DFT results

Ta_La in rhombohedral lanthanum aluminum oxide (1 of 8 replaced) was studied in DFT-PBEsol, where its total magnetic moment per cell equals 2 Bohr magnetons.

Within DFT-r2SCAN, Al_Pb in PbPdTi (space group F4̄3m, cubic) (1 of 8 replaced) (remark: doubtful) is found to have a total magnetic moment per cell of 0.407 Bohr magnetons and a largest local spin magnetic moment μ_spin of 0.088 Bohr magnetons.